Simulation summary

magnesium metaborate (MgB<sub>2</sub>O<sub>4</sub>) (C2/c) by r²SCAN → V/N 8.8 Å³ per atom
Fe<sub>4</sub>MoTi (F-43m), double counting: fixed, bands: pbesol, kelvin: 600 by PBEsol+DMFT at 600 K with a fixed double counting, paramagnetic → paramagnetic DMFT band gap 0.0 eV, mass enhancement m*/m from DFT+DMFT 1.99, linear specific-heat coefficient γ (DMFT, per f.u.) 56.0 mJ/(mol K²), maximum persistent local moment μ<sub>loc</sub> (one Cartesian component, paramagnetic DMFT) 0.85 μB, largest single-axis instantaneous local moment from dynamical mean-field theory 2.01 μB
Al<sub>2</sub>AgCr (P4/nmm) by r²SCAN → maximum local moment m<sub>max</sub> 2.30 μB, μ_0M_s 0.00 T, Fermi-level spin polarization magnitude 0.00 %
Cd<sub>6</sub>AgTlO<sub>8</sub>(100) surface (Fm-3m) by r²SCAN → surface energy σ 0.72 J m⁻²